Q: What does DFT (PBEsol) give for Co3Cu3Sn2 (Pmmm)?
A: The density of states within about 0.2 eV of the Fermi level is 0.964 states/eV per atom, the spin polarisation near the Fermi level is -43.85 %, the shear modulus (Hill average) is 57.65 GPa, the Young's modulus (Hill average) is 155.2 GPa, the largest spin moment on one atom is 0.804 μB and the Poisson's ratio (Hill average) is 0.346.

Q: What does HSE06 hybrid DFT give for NiCo2Cu2Al (Imm2)?
A: The density of states within about 0.2 eV of the Fermi level is 0.348 states/eV per atom, the spin polarisation near the Fermi level is -16.86 % and the largest spin moment on one atom is 2.174 μB.

Q: What does r2SCAN meta-GGA give for Cr4Ga (I4/m) (on the lattice of Fe4Ga)?
A: The density of states within about 0.2 eV of the Fermi level is 1.030 states/eV per atom.

Task: estimate the DFT-LDA result for PtAl3 (P6_3/mmc) (remark: doubtful).
Answer: density of states within about 0.2 eV of the Fermi level 0.432 states/eV per atom

Q: What does optB86b-vdW give for Pd2Al (C2/m)?
A: The density of states within about 0.2 eV of the Fermi level is 0.278 states/eV per atom.

Q: What does r2SCAN meta-GGA give for Pt2Rh3Al5 (P4/mmm)?
A: The density of states within about 0.2 eV of the Fermi level is 0.393 states/eV per atom.

Task: estimate the DFT (PBEsol) result for ordered CdSe0.6Te0.4 (R-3m).
Answer: density of states within about 0.2 eV of the Fermi level 0.269 states/eV per atom

Q: What does HSE06 hybrid DFT give for TiCo2NiSi5 (P3m1) (+1.6% uniaxial strain along [11-20])?
A: The density of states within about 0.2 eV of the Fermi level is 0.263 states/eV per atom.

Task: estimate the HSE06 hybrid DFT result for TiZrTaSe6 (P3m1) (-1.5% biaxial strain in the (0001) plane).
Answer: density of states within about 0.2 eV of the Fermi level 0.269 states/eV per atom

Task: estimate the DFT (PBEsol) result for FePd4Pt4 (C2/m) (on the lattice of FePd4Ni4).
Answer: density of states within about 0.2 eV of the Fermi level 1.051 states/eV per atom, spin polarisation near the Fermi level 0.92 % and largest spin moment on one atom 2.976 μB

Q: What does HSE06 hybrid DFT give for Pd3IrGe4 (C2/m) (on the lattice of Co3IrGe4)?
A: The density of states within about 0.2 eV of the Fermi level is 0.249 states/eV per atom.

Task: estimate the r²SCAN+rVV10 result for Nb8Ni (Fmmm) (at 4 GPa).
Answer: density of states within about 0.2 eV of the Fermi level 0.953 states/eV per atom

Q: What does DFT (PBEsol) give for Hf3Zr3PtSb2 (P-62m) (+2% biaxial strain in the (0001) plane, other dimensions held)?
A: The density of states within about 0.2 eV of the Fermi level is 0.571 states/eV per atom, the energy relative to the unstrained cell is 16.41 meV/atom and the mean in-plane stress, positive in tension is 5.950 GPa.

Task: estimate the DFT (PBEsol) result for Co2PdGeSi2 (P4/mmm).
Answer: density of states within about 0.2 eV of the Fermi level 0.675 states/eV per atom, spin polarisation near the Fermi level -38.03 % and largest spin moment on one atom 0.471 μB

Task: estimate the TM result for Cr2Te2ClI (Pmm2) (on the lattice of Cr2Se2ClI).
Answer: density of states within about 0.2 eV of the Fermi level 0.167 states/eV per atom, spin polarisation near the Fermi level 77.62 % and largest spin moment on one atom 3.046 μB

Task: estimate the DFT-LDA result for Sc5SeS4 (Immm) (-1.5% uniaxial strain along [100]).
Answer: density of states within about 0.2 eV of the Fermi level 0.567 states/eV per atom

Task: estimate the WC result for TaNb2Cr4Mo (Pmmm).
Answer: density of states within about 0.2 eV of the Fermi level 0.671 states/eV per atom

Q: What does vdW-DF-cx give for GeSe (P6_3/mmc)?
A: The density of states within about 0.2 eV of the Fermi level is 0.122 states/eV per atom.

Task: estimate the LDA (VWN) result for In3S4 (P-43m).
Answer: density of states within about 0.2 eV of the Fermi level 0.330 states/eV per atom

Q: What does DFT (PBEsol) give for Cu3Au-type Ni3In (+3.6% shear strain between [110] and [001])?
A: The density of states within about 0.2 eV of the Fermi level is 1.040 states/eV per atom, the mean Fermi velocity is 2.304 10⁵ m/s, the spin polarisation near the Fermi level is -45.55 %, the largest spin moment on one atom is 0.254 μB, the energy relative to the unstrained cell is 5.359 meV/atom and the shear stress is 3.873 GPa.

Task: estimate the r2SCAN meta-GGA result for Ir5Zn3 (Cmmm).
Answer: density of states within about 0.2 eV of the Fermi level 0.942 states/eV per atom

Q: What does DFT (PBEsol) give for Fe7Pt (Pmmm)?
A: The density of states within about 0.2 eV of the Fermi level is 0.848 states/eV per atom, the spin polarisation near the Fermi level is -3.53 %, the shear modulus (Hill average) is 84.04 GPa, the Young's modulus (Hill average) is 219.8 GPa, the largest spin moment on one atom is 2.758 μB and the Poisson's ratio (Hill average) is 0.308.

Q: What does DFT-LDA give for MgScSi6 (P4/mmm) (on the lattice of MgScGa6)?
A: The density of states within about 0.2 eV of the Fermi level is 0.370 states/eV per atom.

Q: What does AM05 give for Ba5Hg (C2/m)?
A: The density of states within about 0.2 eV of the Fermi level is 1.305 states/eV per atom.